Calculated properties

* gas-phase abstraction Cu(iPr-amd) + OH → Cu(CH3CH(CH3)NC(CH2)NCH(CH3)CH3) + H2O, iPr-amd: N,N'-diisopropylacetamidinate: transition-state theory with Eckart tunneling on ωB97M-V//ωB97X-D3(BJ) (remark: not checked against measurements; overstated, as the saddle lies below the reactants; the pair may be trapped as a complex) log₁₀ of the rate coefficient in cm³ molecule⁻¹ s⁻¹ at 100 °C in the high-pressure limit -9.3, log₁₀ of the rate coefficient in cm³ molecule⁻¹ s⁻¹ at 200 °C in the high-pressure limit -9.3, log₁₀ of the rate coefficient in cm³ molecule⁻¹ s⁻¹ at 300 °C in the high-pressure limit -9.7, log₁₀ of the rate coefficient in cm³ molecule⁻¹ s⁻¹ at 400 °C in the high-pressure limit -10.1
* amorphous In-Ga-Zn oxide (In:Ga:Zn = 1:1:4), Zn atom (neighbours O at 2.07, 2.10, 2.13 and 2.27 Å; H at 1.67 Å; nearest metal In at 2.80 Å; 1.67 Å from the defect) at an O vacancy holding one H (charge -1; as H on metal; the missing O was bonded to 1 In and 3 Zn; nearest metals Ga at 1.5 Å, In at 1.8 Å, Zn at 2.5 Å, Zn at 2.6 Å and Zn at 3.3 Å): r²SCAN (remark: not checked against measurements; a learned potential made the glass; metals trap two of the electrons, and in HSE06 such forms are almost never as stable as charge +1; without the cell's charged background, about 0.2 eV higher per unit of positive charge; with the core hole its sign may differ) Zn 1s binding energy shift in the initial-state approximation, relative to the Zn mean in the pristine film 0.54 eV, change in the atom's initial-state Zn 1s binding energy on introducing the defect 0.55 eV
* polar Pca2₁ Hf0.5Zr0.5O2 containing Gd on 6.25% of cation sites together with compensating O-site vacancies on 1.56% of O sites, (111) film with ε_xx = ε_yy = -1% in the film plane, one quasirandom Hf15Zr15Gd2O63 supercell, monodomain, index 1 for the long axis, index 3 for the polarization direction relative to fluorite: r²SCAN (remark: not checked against measurements) stiffness matrix element C44 86 GPa, stiffness matrix element C55 81 GPa, stiffness matrix element C66 117 GPa
* dissociation of adsorbed CH3C(O)CHCC into CH2C(O)CHCC* and H* on Si-terminated CoSi2(111): harmonic transition-state theory on r²SCAN+rVV10//rev-vdW-DF2 (remark: the same calculation in rev-vdW-DF2 missed its lab check on barriers; the surface itself rearranges) base-10 logarithm of the forward reaction rate constant in s⁻¹ at 200 °C 0.7, base-10 logarithm of the forward reaction rate constant in s⁻¹ at 300 °C 2.8, base-10 logarithm of the forward reaction rate constant in s⁻¹ at 400 °C 4.2
* reaction Ru(cymene)(chd)* + O* → Ru(cyclo[C(CH(CH2)(CH3))CHCHC(CH3)CHCH])(chd)* + OH* on Ru(10-15) precovered with 5.9 O per nm², 1.69 nm² cell, chd: 1,3-cyclohexadiene, cymene: p-cymene: rev-vdW-DF2 (remark: the layer rearranges into a higher form than its reference, and a lower one may exist; the search may have missed a lower arrangement of the layer) C-H bond length in the transition state (breaking bond) 1.46 angstrom, forming H-O bond distance at the TS 1.29 angstrom, ν‡ (magnitude of the imaginary frequency, fixed slab) 1494 cm^-1, net atomic Bader charges summed over the adsorbate in the transition state -0.93 e, ZPE correction to E_a,fwd -0.11 eV
* the gas-phase dissociation ZrCl2 → ZrCl + Cl: B2GP-PLYP-D3(BJ)//ωB97X-D3(BJ) (remark: not checked against measurements; a ground state's spin is unsure) dissociation energy at 0 K 5.44 eV
* unsupported 6-cation-layer ZrO2 (001) slab cleaved from the monoclinic P21/c phase, 1 NH3 adsorbed on each surface per 27 Å² cell: LDA on r²SCAN+rVV10 geometries (remark: not checked against measurements; sensitive to the arrangement of H) absolute value of the vacuum-level discontinuity across the film 0.00 eV
* gas-phase reaction Se(OiPr)2 + H2O → Se(OH)(OiPr) + iPrOH: ωB97M-V//PBE0-D3(BJ) (remark: not checked against measurements; the barrier from the reactants' complex may be much higher) H_TS − ΣH(separated reactants) at 298 K, one step 118.9 kJ/mol, one-step Gibbs activation energy at 298 K and 1 bar with respect to the free reactants 164 kJ/mol, one-step Gibbs activation energy at 500 K and 1 bar with respect to the free reactants 195 kJ/mol, one-step Gibbs activation energy at 700 K and 1 bar with respect to the free reactants 227 kJ/mol
* gaseous Mo(PH3), name: (phosphine)molybdenum: ωB97M-V//ωB97X-D3(BJ) (remark: not checked against measurements; a species has a lower, rearranged form; the ion is at best metastable) adiabatic electron affinity EA_ad 0.39 eV
* organosilicate glass (SiCOH) with two methyl groups to three Si (modelled as Si27C18O45H54), reaction Si-O + HBr → Si-Br + H-O of one molecule with one Si-O bond, at one 1.64 Å bond picked for a low product, with the attacked Si bonded to 3 O and 1 C, and the leaving O to 2 Si at an angle of 134° to the bond: rev-vdW-DF2 on r²SCAN+rVV10 geometries (remark: barely checked against measurements; the glass is a bond-switching model; probably about 0.2 eV too low, to judge by coupled cluster on molecules) E_TS (vs. free gas + empty glass) 1.16 eV, energy barrier relative to the most stable pre-reaction complex at the bond 1.22 eV
* Sn(OH)3-OSn(OH)3 + 2 HF reaction (aqueous, Sn-O cleavage, SnO2 cluster model), explicit solvation by 3 further H2O, 1 mol/L etchant with its constituents already together, a pathway other than the lowest identified, initiated by coordination of the new group to the metal: LC-ωPBE-D3(BJ)/SMD//B3LYP-D4 (remark: this method missed its lab check; the metal has fewer neighbors than in many solids, so may react far more easily than its film; the metal may hold too few waters; ωB97M-V's barriers on metals are below measured ones; forms with a further bridge, which can be much lower, were left out) activation free energy at 25 °C (largest rise from the reactants or any earlier minimum) 71.2 kJ/mol
* gaseous ZrOBr⁻, singlet, anion of: bromooxozirconium: ωB97X-D3(BJ) harmonic frequency 1 of 3 (lowest to highest) 133 cm^-1, harmonic frequency 2 of 3 (lowest to highest) 242 cm^-1, harmonic frequency 3 of 3 (lowest to highest) 936 cm^-1